compound & symmetry & system & method & remark & surface energy γ [J/m²] \\
\hline
trigonal Ba1 O3 Ra2 & P-3m1, No. 164 & (10-11)-oriented surface & r2SCAN & - & 0.52 \\
orthorhombic Cd3 Na13 & Amm2, No. 38 & (101)-oriented surface & r2SCAN+rVV10 & - & 0.33 \\
triclinic Ca1 O8 Si3 Zn1 & P-1, No. 2 & (100)-oriented surface & r2SCAN & - & 0.75 \\
orthorhombic F6 Hg1 Na2 & Pnnm, No. 58 & (011)-oriented surface & r2SCAN & - & 0.27 \\
RbCOF3 & P21/c & (10-1) surface & r2SCAN+rVV10 & - & 0.24 \\
hexagonal Cd7 Mg1 O8 & P-6m2, No. 187 & (11-20)-oriented surface & r2SCAN & - & 0.94 \\
orthorhombic As1 S6 Sb3 & Pmc2$_{1}$, No. 26 & (001)-oriented surface & r2SCAN+rVV10 & - & 0.23 \\
rhombohedral Ni4 Ti3 Zn1 & R-3m, No. 166 & (01-15)-oriented surface & r2SCAN & - & 2.03 \\
Cd4OSe3 & P-43m & (221) surface & r2SCAN & - & 0.43 \\
cubic Pb2ScTaO6 & Fm-3m & (210) surface & r2SCAN & - & 0.99 \\
tetragonal Cs1 Na1 Te1 & P4/nmm, No. 129 & (001)-oriented surface & r2SCAN+rVV10 & - & 0.18 \\
hexagonal Dy1 Zn5 & P6/mmm, No. 191 & (11-22)-oriented surface & r2SCAN & - & 1.38 \\
double perovskite Sr$_{2}$NdBiO$_{6}$ & - & (010)-oriented surface & r2SCAN & - & 1.11 \\
orthorhombic Cu1 Ge4 Zr2 & Cmcm, No. 63 & (061)-oriented surface & r2SCAN+rVV10 & - & 1.62 \\
trigonal Ag1 Ga3 Sc1 Tb1 & P3m1, No. 156 & (10-12)-oriented surface & r2SCAN & - & 1.25 \\
orthorhombic Ca1 Cu1 Ga4 & Cmcm, No. 63 & (150)-oriented surface & r2SCAN & - & 0.88 \\
tetragonal Ni8 U1 & I4/mmm, No. 139 & (301)-oriented surface, spin polarization neglected & r2SCAN & - & 1.92 \\
YHf3N4 & R-3m & (01-15) surface & r2SCAN & - & 1.86 \\
rhombohedral Cu6 Li1 & R-3, No. 148 & (3-2-12)-oriented surface & r2SCAN & - & 1.48 \\
trigonal Ga1 O6 Sb1 Th1 & P312, No. 149 & (2-1-12)-oriented surface & r2SCAN & - & 1.30 \\
trigonal Al4 Ga2 O9 & P-3c1, No. 165 & (11-23)-oriented surface & r2SCAN & - & 1.93 \\
rhombohedral Hg5 Se1 Te4 & R3m, No. 160 & (11-23)-oriented surface & r2SCAN+rVV10 & - & 0.29 \\
tetragonal Ge2 Mg1 O7 Sr2 & P-42$_{1}$m, No. 113 & (101)-oriented surface & r2SCAN & - & 0.99 \\
monoclinic Ag2 Cd1 S4 Si1 & Pc, No. 7 & (230)-oriented surface & r2SCAN+rVV10 & perhaps lowered by a distortion & 0.45 \\